Rh2InP (Pmmn) by r²SCAN → electrons per atom (filled shells, P 3p) 3.2, band centre from the Fermi level (filled shells, P 3p) -5.73 eV
C11H24BrNO2 (P-1) by r²SCAN+rVV10 → electrons per atom (filled shells, C 2p) 3.0, band centre from the valence band top (filled shells, C 2p) -4.41 eV, electrons per atom (filled shells, H 1s) 0.7, band centre from the valence band top (filled shells, H 1s) -4.70 eV, electrons per atom (filled shells, O 2p) 4.6, band centre from the valence band top (filled shells, O 2p) -4.05 eV
LaPd4Sb2 (P4_2/mnm) by r²SCAN → electrons per atom (filled shells, La 5d) 2.2, band centre from the Fermi level (filled shells, La 5d) -2.67 eV, electrons per atom (filled shells, La 4f) 0.2, band centre from the Fermi level (filled shells, La 4f) -1.84 eV, electrons per atom (filled shells, Pd 4d) 9.4, band centre from the Fermi level (filled shells, Pd 4d) -2.95 eV
FrBiHgTe3 (Cmcm) by r²SCAN+rVV10 → electrons per atom (filled shells, Bi 6s) 2.0, band centre from the valence band top (filled shells, Bi 6s) -10.40 eV, electrons per atom (filled shells, Bi 6p) 2.5, electrons per atom (filled shells, Hg 5d) 10, band centre from the valence band top (filled shells, Hg 5d) -6.47 eV, electrons per atom (filled shells, Te 5s) 1.9
TaAl10 (Fd-3m) by r²SCAN → electrons per atom (filled shells, Ta 5d) 4.7, band centre from the Fermi level (filled shells, Ta 5d) -2.74 eV, electrons per atom (filled shells, Al 3p) 2.1, band centre from the Fermi level (filled shells, Al 3p) -4.01 eV
La2Pd6Al (R-3m) by r²SCAN → electrons per atom (filled shells, Al 3p) 2.1, band centre from the Fermi level (filled shells, Al 3p) -3.06 eV
Sc5Ir6Zn (Immm) by r²SCAN → electrons per atom (filled shells, Sc 3d) 1.9, band centre from the Fermi level (filled shells, Sc 3d) -2.79 eV, electrons per atom (filled shells, Ir 5d) 8.1, band centre from the Fermi level (filled shells, Ir 5d) -2.76 eV, electrons per atom (filled shells, Zn 3d) 10, band centre from the Fermi level (filled shells, Zn 3d) -6.90 eV
InSnCl3 (R-3) by r²SCAN+rVV10 → electrons per atom (filled shells, In 5s) 1.8, band centre from the valence band top (filled shells, In 5s) -2.19 eV, electrons per atom (filled shells, In 5p) 0.9, electrons per atom (filled shells, Sn 5s) 1.9, band centre from the valence band top (filled shells, Sn 5s) -4.98 eV, electrons per atom (filled shells, Sn 5p) 1.4
C15H6BrNO3 (P-1) by r²SCAN+rVV10 → electrons per atom (filled shells, C 2p) 2.6, band centre from the valence band top (filled shells, C 2p) -5.03 eV, electrons per atom (filled shells, H 1s) 0.6, band centre from the valence band top (filled shells, H 1s) -5.92 eV, electrons per atom (filled shells, O 2p) 4.6, band centre from the valence band top (filled shells, O 2p) -4.04 eV
TiNb2Sb (Ama2) by r²SCAN → electrons per atom (filled shells, Ti 3d) 2.9, band centre from the Fermi level (filled shells, Ti 3d) -1.35 eV, electrons per atom (filled shells, Nb 4d) 4.5, band centre from the Fermi level (filled shells, Nb 4d) -1.82 eV, electrons per atom (filled shells, Sb 5s) 1.4, band centre from the Fermi level (filled shells, Sb 5s) -10.57 eV
ScZrCu2Sn2 (P3m1) by r²SCAN → electrons per atom (filled shells, Sc 3d) 2.0, band centre from the Fermi level (filled shells, Sc 3d) -2.18 eV, electrons per atom (filled shells, Zr 4d) 3.2, band centre from the Fermi level (filled shells, Zr 4d) -2.43 eV, electrons per atom (filled shells, Cu 3d) 9.7, band centre from the Fermi level (filled shells, Cu 3d) -3.79 eV
La2YCo (Pnma) by r²SCAN → electrons per atom (filled shells, Co 3d) 7.9, band centre from the Fermi level (filled shells, Co 3d) -1.58 eV
La5Ir2Sb (I4/mcm) by r²SCAN → electrons per atom (filled shells, La 5d) 2.1, band centre from the Fermi level (filled shells, La 5d) -2.13 eV, electrons per atom (filled shells, La 4f) 0.2, band centre from the Fermi level (filled shells, La 4f) -1.84 eV, electrons per atom (filled shells, Ir 5d) 7.9, band centre from the Fermi level (filled shells, Ir 5d) -2.60 eV
La2GeO2S3 (Pnma) by r²SCAN → electrons per atom (filled shells, Ge 4p) 1.9, band centre from the valence band top (filled shells, Ge 4p) -5.00 eV, electrons per atom (filled shells, O 2p) 4.7, band centre from the valence band top (filled shells, O 2p) -1.84 eV, electrons per atom (filled shells, S 3p) 4.5, band centre from the valence band top (filled shells, S 3p) -1.95 eV
RbLaSnS4 (P2_1/m) by r²SCAN+rVV10 → electrons per atom (filled shells, Rb 4p) 6.0, band centre from the valence band top (filled shells, Rb 4p) -10.11 eV, electrons per atom (filled shells, La 5d) 1.7, electrons per atom (filled shells, La 4f) 0.2, band centre from the valence band top (filled shells, La 4f) -1.29 eV, electrons per atom (filled shells, Sn 5s) 1.1
NiSeO4 (C2/c) by r²SCAN+U → electrons per atom (filled shells, Ni 3d) 8.2, band centre from the valence band top (filled shells, Ni 3d) -2.92 eV, electrons per atom (filled shells, Se 4p) 1.4, band centre from the valence band top (filled shells, Se 4p) -5.83 eV, electrons per atom (filled shells, O 2p) 4.9, band centre from the valence band top (filled shells, O 2p) -2.80 eV
LaGeSb (Cmcm) by r²SCAN+rVV10 → electrons per atom (filled shells, Ge 4p) 2.7, band centre from the Fermi level (filled shells, Ge 4p) -2.28 eV, electrons per atom (filled shells, Sb 5s) 1.6, band centre from the Fermi level (filled shells, Sb 5s) -9.23 eV, electrons per atom (filled shells, Sb 5p) 3.3, band centre from the Fermi level (filled shells, Sb 5p) -2.82 eV
Ba2Pd4InSb3 (P-4m2) by r²SCAN → electrons per atom (filled shells, Ba 5p) 6.0, band centre from the Fermi level (filled shells, Ba 5p) -13.46 eV, electrons per atom (filled shells, Pd 4d) 9.4, band centre from the Fermi level (filled shells, Pd 4d) -3.09 eV, electrons per atom (filled shells, In 5s) 1.4, band centre from the Fermi level (filled shells, In 5s) -5.46 eV
BiZnF6 (P-31c) by r²SCAN → electrons per atom (filled shells, Bi 6s) 1.5, band centre from the Fermi level (filled shells, Bi 6s) -8.09 eV, electrons per atom (filled shells, Bi 6p) 0.9, band centre from the Fermi level (filled shells, Bi 6p) -5.14 eV, electrons per atom (filled shells, Zn 3d) 9.9, band centre from the Fermi level (filled shells, Zn 3d) -4.27 eV
Sr6CoRu2O12 (C2/m) by r²SCAN+U → electrons per atom (filled shells, Co 3d) 7.1, band centre from the valence band top (filled shells, Co 3d) -2.85 eV, electrons per atom (filled shells, Ru 4d) 5.6, band centre from the valence band top (filled shells, Ru 4d) -4.54 eV, electrons per atom (filled shells, O 2p) 5.1, band centre from the valence band top (filled shells, O 2p) -2.80 eV
NbWMo2 (P4/mmm) by r²SCAN → electrons per atom (filled shells, Nb 4d) 4.2, band centre from the Fermi level (filled shells, Nb 4d) -2.49 eV, electrons per atom (filled shells, W 5d) 4.8, band centre from the Fermi level (filled shells, W 5d) -2.69 eV, electrons per atom (filled shells, Mo 4d) 5.2, band centre from the Fermi level (filled shells, Mo 4d) -2.51 eV
Sc5GaSi2 (I4/mcm) by r²SCAN → electrons per atom (filled shells, Si 3p) 3.3, band centre from the Fermi level (filled shells, Si 3p) -2.81 eV
VF3·2H2O (P21/c) by r²SCAN+U+rVV10 → electrons per atom (filled shells, V 3d) 3.0, band centre from the valence band top (filled shells, V 3d) -2.32 eV, electrons per atom (filled shells, O 2p) 5.0, band centre from the valence band top (filled shells, O 2p) -5.37 eV, electrons per atom (filled shells, H 1s) 0.3, band centre from the valence band top (filled shells, H 1s) -8.34 eV
BaNb5O13 (Pbcm) by r²SCAN → electrons per atom (filled shells, Ba 5p) 5.9, band centre from the Fermi level (filled shells, Ba 5p) -13.79 eV, electrons per atom (filled shells, Nb 4d) 2.5, band centre from the Fermi level (filled shells, Nb 4d) -6.74 eV, electrons per atom (filled shells, O 2p) 4.9, band centre from the Fermi level (filled shells, O 2p) -5.62 eV
ScAgSn (P-62m) by r²SCAN → electrons per atom (filled shells, Sc 3d) 1.8, band centre from the Fermi level (filled shells, Sc 3d) -1.87 eV, electrons per atom (filled shells, Ag 4d) 9.8, band centre from the Fermi level (filled shells, Ag 4d) -5.46 eV, electrons per atom (filled shells, Sn 5s) 1.5, band centre from the Fermi level (filled shells, Sn 5s) -8.08 eV
LaAcI5 (P2_1/m) by r²SCAN+rVV10 → electrons per atom (filled shells, La 5d) 1.9, electrons per atom (filled shells, La 4f) 0.2, band centre from the valence band top (filled shells, La 4f) -2.60 eV, electrons per atom (filled shells, Ac 6d) 2.0, electrons per atom (filled shells, Ac 5f) 0.4, band centre from the valence band top (filled shells, Ac 5f) -3.35 eV
LaUO2I2 (P4mm) by r²SCAN+rVV10 → electrons per atom (filled shells, La 5d) 1.3, band centre from the valence band top (filled shells, La 5d) -5.74 eV, electrons per atom (filled shells, La 4f) 0.2, band centre from the valence band top (filled shells, La 4f) -4.83 eV, electrons per atom (filled shells, U 6d) 1.4, band centre from the valence band top (filled shells, U 6d) -5.55 eV
B2 TiBe by r²SCAN → electrons per atom (filled shells, Ti 3d) 2.8, band centre from the Fermi level (filled shells, Ti 3d) -1.59 eV
TaNb14Pt (Cmmm) by r²SCAN → electrons per atom (filled shells, Ta 5d) 4.0, band centre from the Fermi level (filled shells, Ta 5d) -1.69 eV, electrons per atom (filled shells, Nb 4d) 4.2, band centre from the Fermi level (filled shells, Nb 4d) -1.72 eV, electrons per atom (filled shells, Pt 5d) 8.7, band centre from the Fermi level (filled shells, Pt 5d) -4.23 eV
Y4ZrP5 (I4/mmm) by r²SCAN → electrons per atom (filled shells, Y 4d) 2.0, electrons per atom (filled shells, Zr 4d) 2.8, electrons per atom (filled shells, P 3p) 4.0, band centre from the Fermi level (filled shells, P 3p) -2.91 eV
CaCu2O3 (Cmmm) by r²SCAN+U → electrons per atom (filled shells, Cu 3d) 9.2, band centre from the valence band top (filled shells, Cu 3d) -3.82 eV, electrons per atom (filled shells, O 2p) 5.2, band centre from the valence band top (filled shells, O 2p) -2.85 eV
NdMnB4 (Pbam) by r²SCAN → electrons per atom (filled shells, Nd 5d) 2.2, band centre from the Fermi level (filled shells, Nd 5d) -3.82 eV, electrons per atom (filled shells, Mn 3d) 5.6, band centre from the Fermi level (filled shells, Mn 3d) -2.65 eV, electrons per atom (filled shells, B 2p) 2.5, band centre from the Fermi level (filled shells, B 2p) -4.08 eV